DFT results

HfSeTe, sheet / PBE / mean in-plane Young's modulus of the sheet 54.59 N/m
ZnCdMgO3 in P3m1, (11-20)-plane biaxial strain: -2% / r2SCAN / electron effective mass 0.24 m_e
ZrTiSi2 in P-6m2 / PBE (remark: doubtful) / mean Fermi velocity 3.764 10⁵ m/s
RbLiTaNbO6 in R3m / HSE06 / computed band gap 3.96 eV
Sn5Si3 in P3m1 / PET-OMAD-S (machine-learned potential) (remark: without LO-TO splitting) / highest zone-center phonon 357 cm-1
Ni3PtGeSi3 in Pm / PET-OMat-S (machine-learned potential) / bulk modulus 157 GPa
AlAgCoRu in F-43m, using the RuRhAgAl cell parameters / PBE / density of states within about 0.2 eV of the Fermi level 1.127 states/eV per atom / mean Fermi velocity 2.391 10⁵ m/s / spin polarisation near the Fermi level -68.72 % / largest spin moment on one atom 1.434 μB / Drude plasma energy (mean over directions) 4.370 eV / resistivity times mean free path, ρλ (mean over directions) 9.781 10⁻¹⁶ Ω m²
CaF2 in Pmc2_1 / r2SCAN / energy relative to the Pnma structure 169.8 meV/atom